DFT results

At the DFT (PBEsol) level, AlBO₄Sr [Pccn] shows a net magnetic moment of 0.00 μB/atom.

At the r²SCAN+rVV10 level, monoclinic cesium hexabromobismuthate(III) shows a net magnetic moment of 0.00 μB/atom.

According to r2SCAN meta-GGA, AuBiTe [Pca2₁] has a net magnetic moment of 0.00 μB/atom.

According to r²SCAN+rVV10, Hg₃I₂Te₂ [I2₁2₁2₁] has a net magnetic moment of 0.00 μB/atom.

At the r²SCAN+rVV10 level, Ag₂Br₆Pt [C2/m] shows a net magnetic moment of 0.00 μB/atom.

At the r2SCAN meta-GGA level, Ag₂Sc₃Tc [P4/mmm] shows a net magnetic moment of 0.00 μB/atom.

According to r²SCAN+rVV10, La3Sn2Ge3 [Cmcm] (remark: the magnetic order is undecided) has a net magnetic moment of 0.07 μB/atom.

According to r2SCAN meta-GGA, Be₃Pd₄ [P4/mmm] has a net magnetic moment of 0.00 μB/atom.

At the r²SCAN+rVV10 level, PbPtI6 [C2/c] shows a net magnetic moment of 0.00 μB/atom.

According to r2SCAN meta-GGA, Al₃BrGe₃O₁₂Tl₄ [P-43n] has a net magnetic moment of 0.00 μB/atom.

According to r2SCAN meta-GGA, H₃InTi₃ [Pm-3n] has a net magnetic moment of 0.24 μB/atom.

At the r²SCAN+rVV10 level, ScThS3 [Cmcm] shows a net magnetic moment of 0.00 μB/atom.

At the r2SCAN meta-GGA level, Cd2B5O9At·H2O [P1] shows a net magnetic moment of 0.00 μB/atom.

According to r2SCAN meta-GGA, cesium strontium iodide [Pnma] has a net magnetic moment of 0.00 μB/atom.

According to r2SCAN meta-GGA, LiMnN [R-3m] has a net magnetic moment of 0.00 μB/atom.

According to r²SCAN+rVV10, AgAuSe₄W [I222] has a net magnetic moment of 0.00 μB/atom.

According to r²SCAN+rVV10, IIrLa [P-3m1] has a net magnetic moment of 0.00 μB/atom.

At the r2SCAN meta-GGA level, Cu₄GeZn₃ [Im-3m] shows a net magnetic moment of 0.00 μB/atom.

At the r2SCAN meta-GGA level, Hf3Zr3RuIn2 [P-62m] shows a net magnetic moment of 0.00 μB/atom.

According to r²SCAN+rVV10, AlBNa₂S₄ [C2] has a net magnetic moment of 0.00 μB/atom.

According to r2SCAN meta-GGA, As₂LiPd₂Y [P-3m1] has a net magnetic moment of 0.00 μB/atom.

According to r²SCAN+rVV10, NaPdPCl6 [P-1] has a net magnetic moment of 0.00 μB/atom.

According to r2SCAN meta-GGA, BaO₄Sb₂ [C2/m] has a net magnetic moment of 0.00 μB/atom.

According to r²SCAN+rVV10, Bi₂PbTe₂ [R-3m] has a net magnetic moment of 0.00 μB/atom.

At the r²SCAN+rVV10 level, CdGaSbTe [R3m] shows a net magnetic moment of 0.00 μB/atom.

According to r2SCAN meta-GGA, Cl₅KS [C2] has a net magnetic moment of 0.00 μB/atom.

At the r2SCAN meta-GGA level, praseodymium oxyselenide [Amm2] (remark: 4f moments left out) shows a net magnetic moment of 0.00 μB/atom.

At the DFT-LDA level, RuSiSr [P4/nmm] shows a net magnetic moment of 0.00 μB/atom.

According to r²SCAN+rVV10, cesium hydrosulfide [I4/m] has a net magnetic moment of 0.00 μB/atom.

At the r²SCAN+D4 level, mercury(II) molybdate [Pmn2₁] shows a net magnetic moment of 0.00 μB/atom.

According to r2SCAN meta-GGA, BrClSr [P-62m] has a net magnetic moment of 0.00 μB/atom.

According to r²SCAN+rVV10, AsCdSb₇ [P3m1] has a net magnetic moment of 0.00 μB/atom.